LAK on r²SCAN geometries run on amorphous InGaZnO4 (cooled at 270 K/ps), Zn atom (neighbours O at 1.92, 2.07, 2.07, 2.09 and 2.12 Å; nearest metal Zn at 3.02 Å; 4.39 Å from the defect) at interstitial H (charge 0; as H on metal; nearest metals Zn at 1.8 Å, Ga at 2.0 Å, Zn at 2.7 Å, In at 3.1 Å and Ga at 3.1 Å) (remark: a learned potential made the glass; the structure isn't a minimum in HSE06; this form is never the stable one in HSE06) finished: net s spin on the atom (in its PAW sphere) = -0.001 electrons, net p spin on the atom (in its PAW sphere) = 0.001 electrons, net d spin on the atom (in its PAW sphere) = 0.007 electrons